the reactant complex of the gas-phase ligand exchange SiCl4 + Al(C2H5)3 → SiCl3CH2CH3 + Al(C2H5)2Cl, singlet | ωB97M-V//ωB97X-D3(BJ) (remark: not checked against measurements) | enthalpy change from the free reactants at 298 K: -23.0 kJ mol⁻¹
4H-SiC [P63mc], interstitial C next to interstitial C, 4H polytype, charge +1, spin 1/2, about Cs symmetry, nucleus: C with 2 C at 1.32 to 1.39 Å and 1 Si at 1.78 Å, part of the defect and with the most spin | HSE06 | smallest-magnitude principal value of the ¹³C hyperfine tensor: -17.6 MHz | A(¹³C) principal value (second largest in magnitude): -17.7 MHz | ¹³C hyperfine principal value A<sub>zz</sub> (largest in magnitude): 61.9 MHz | core polarisation term of the ¹³C isotropic HFCC: -31.4 MHz
TiN(001)/a-HfO<sub>2</sub>/TiN(001) stack with 5.2 extra O atoms per nm², N atom (bonded to 6 Ti at 2.08 to 2.32 Å; 2.1 Å into the electrode from the electrode's outer plane) in a stack | r2SCAN (remark: one small model of the interface; the stack has a lower, rebuilt form) | ground-state Bader charge of N: -1.79 e
amorphous Ta2O5 with 4.7 OH per nm², reaction [C2H5O]* + MoO2Cl2 → Cl* + [C2H5O]MoO2Cl at a full inhibitor layer of ethanol (bound by EtOH + OH* → C2H5O* + H2O; 4.7 per nm²), less one molecule per cell,, 1.27 nm² cell, gas at 10 Pa | transition-state theory on ωB97M-V//r2SCAN+rVV10 (remark: not checked against measurements; no saddle was found; one patch of a glass that a learned potential made; the products lie above the transition state; the slab has a lower form; with estimated vibrations) | log10 of the fraction of impinging molecules that react at 400 °C: -0.5